An In atom (bonded to 6 O; 4.00 Å from the defect) at interstitial H (charge -1; as a hydroxyl; nearest metals Ga at 2.4 Å, In at 2.5 Å, Zn at 2.6 Å, In at 2.7 Å and Zn at 2.7 Å) in InGaZnO₄ quenched into the amorphous state at 270 K ps⁻¹ was studied in LAK on r2SCAN geometries (remark: such values missed their lab check, which had only other elements; a learned potential made the glass; it may ionize in a larger cell; metals trap two of the electrons, and in HSE06 such forms are almost never as stable as charge +1; includes a lasting rearrangement of the glass), where its ¹¹⁵In C_Q equals 122 MHz.